Computed values

The (0001) facet of ZrTi₂C₂ in R-3m, no. 166 (outermost layer Ti, subsurface C) was studied in r²SCAN, where its surface energy equals 1.70 J/m2.